First-principles data

According to HSE, Li₄YCl₅ (lithium yttrium chloride) [No. 194] has a calculated band-gap energy of 0.84 eV.

At the r²SCAN level, ZrSeS₂ [No. 11] shows an electronic contribution to the dielectric constant from r2SCAN of 7.62.

According to r²SCAN, intermetallic LuRu₂In [No. 225] has an E_f of -0.24 eV/atom.

According to r²SCAN, NaReO₄ (sodium rhenium oxide) [No. 125] has a mass per unit volume of 5.42 g cm⁻³, an energy above the convex hull of competing phases of 45 meV/atom and a cohesive energy per atom of 5.27 eV/atom. In the lab, NaReO4 (I41/a) shows a density of 5.24 g/cm³.

At the r2SCAN+rVV10 level, ZrIBr [P-3m1] shows a calculated minimum vertical gap of the isolated monolayer minus its band gap of 0.60 eV, a monolayer ionization potential of 3.75 eV, a ΔE_vac across an isolated layer of 0.42 eV, a calculated bulk-to-monolayer band-gap widening of 0.60 eV and a net sheet magnetisation of a free-standing layer of 0 μB per nm².

According to GGA-PBE, intermetallic TaPt [No. 51] has a mass per unit volume of 18.93 g cm⁻³, an energy above the convex hull of competing phases of 17 meV/atom, a cohesive energy per atom of 7.46 eV/atom and a DOS at EF of 0.84 per eV per atom.

At the r2SCAN+U level, Fe(OH)₂F [No. 9] shows a mass per unit volume of 3.35 g cm⁻³ and an energy above the convex hull of competing phases of 14 meV/atom.

According to r²SCAN, La₅YGe₂N₂ [No. 99] has an E_f of -0.97 eV/atom.

According to r2SCAN+U, Mn3Fe2VO8 [R3m] has a mass per unit volume of 4.81 g cm⁻³ and an energy above the convex hull of competing phases of 39 meV/atom.

According to r2SCAN+rVV10, Ba2InTaO6 [P4/mmm] has a mass per unit volume of 7.75 g cm⁻³ and a cohesive energy per atom of 6.24 eV/atom.

At the r2SCAN+rVV10 level, Cs₃Ag₂Cl₅ (cesium silver chloride) [No. 115] shows a mass per unit volume of 4.28 g cm⁻³, an energy above the convex hull of competing phases of 36 meV/atom and a cohesive energy per atom of 3.17 eV/atom.

At the rev-vdW-DF2 level, P₂I₂Br₂ [No. 2] shows an E_f of -0.16 eV/atom.

According to HSE, Al(HF₂)F₂ [No. 14] has a calculated minimum direct energy gap of 10.42 eV.

According to HSE, Mg₂CdF₆ (magnesium cadmium fluoride) [No. 148] has a calculated minimum direct energy gap of 7.03 eV.

According to r²SCAN, KNi₄Be₂As₂ (potassium nickel beryllium arsenide) [No. 123] has a magnetic moment of 0.00 μ_B/atom.

At the GGA-PBE level, intermetallic Mg₃Pd [No. 225] shows a bulk modulus of 62 GPa.